With r2SCAN+rVV10, we obtain for an isolated slab with 6 metal-atom layers built from bulk ferroelectric Pca21 ZrO2 in the (001) orientation (polar along c, F⁻ addition (positive face) paired with O-to-F exchange (negative face), 1 of each per cell, in-plane area 27 Å²) (remark: not checked against measurements) an interlayer spacing between cation layers 1 and 2 (numbered from the positively polarized surface) of 2.406 angstrom, an interlayer spacing between cation layers 2 and 3 (numbered from the positively polarized surface) of 2.521 angstrom, an interlayer spacing between cation layers 3 and 4 (numbered from the positively polarized surface) of 2.525 angstrom, an interlayer spacing between cation layers 4 and 5 (numbered from the positively polarized surface) of 2.553 angstrom and an interlayer spacing between cation layers 5 and 6 (numbered from the positively polarized surface) of 2.516 angstrom.
Calculations on an isolated slab with 8 metal-atom layers built from bulk ferroelectric Pca21 HfO2 in the (101) orientation (polarization along the c axis, (1×2) surface cell, 1 O²⁻ added to the positive side and 1 removed from the negative side per 73 Å²) with r2SCAN+rVV10 (remark: not checked against measurements) yield an interlayer spacing between cation layers 1 and 2 (numbered from the positively polarized surface) of 1.441 angstrom, an interlayer spacing between cation layers 2 and 3 (numbered from the positively polarized surface) of 1.987 angstrom, an interlayer spacing between cation layers 3 and 4 (numbered from the positively polarized surface) of 1.788 angstrom, an interlayer spacing between cation layers 4 and 5 (numbered from the positively polarized surface) of 1.817 angstrom, an interlayer spacing between cation layers 5 and 6 (numbered from the positively polarized surface) of 1.804 angstrom and an interlayer spacing between cation layers 6 and 7 (numbered from the positively polarized surface) of 1.883 angstrom.
Calculations on an isolated slab with 8 metal-atom layers built from bulk ferroelectric Pca21 Hf0.5Zr0.5O2 in the (110) orientation (polarization along the c axis, alternating Hf/Zr layers, coverage of 3 H2O per 37 Å² on each surface) with r2SCAN+rVV10 (remark: not checked against measurements) yield an interlayer separation Δz between cation planes 1 and 2 (plane 1 at the surface, two-face average) of 1.616 angstrom, an interlayer separation Δz between cation planes 2 and 3 (plane 1 at the surface, two-face average) of 2.029 angstrom, an interlayer separation Δz between cation planes 3 and 4 (plane 1 at the surface, two-face average) of 1.603 angstrom and an interlayer separation Δz between cation planes 4 and 5 (plane 1 at the surface, two-face average) of 2.041 angstrom.
With r2SCAN+rVV10, we obtain for a free-standing α-Ga2O3(0001) thin film (corundum, R-3c, 5 cation layers) (indexed with a = 5.0 Å, b = 5.0 Å, c = 13.4 Å, no adsorbates) (remark: not checked against measurements) an interlayer separation Δz between cation planes 1 and 2 (plane 1 at the surface, two-face average) of 1.772 angstrom and an interlayer separation Δz between cation planes 2 and 3 (plane 1 at the surface, two-face average) of 2.324 angstrom.